Calculated properties

GGA-PBEsol gives RuCo4InGa2 (I4/mmm) a ρ of 9.950 g/cc, a mean distance to the closest neighbouring atom of 2.504 Å, an a of 3.863 Å, a c-axis lattice parameter of 26.44 Å, a mean Ga–neighbor distance (12 nearest neighbors) of 2.594 Å and a mean In–neighbor distance (12 nearest neighbors) of 2.651 Å.
PET-MAD-S 1.6 (machine-learned potential) predicts that Pb substituting for Y in Y2Sc3In3N8 (C2/m) (1 in 4) has an energy of substitution of 5.90 eV.
vdW-DF3-opt2 predicts that V_Au^{0} in AuAgIn4 (P4/mmm) (supercell of 24 atoms) has a DOS within ~0.4 eV of EF of 0.387 states/eV per atom.
HSE gives V_Al^{0} (site 2 of 5) in ZnGa3Al12 (P4/mmm) (32 atoms per supercell, pure elements as reference) (remark: doubtful: it includes the strain energy of another functional's geometry) a formation enthalpy of 0.04 eV.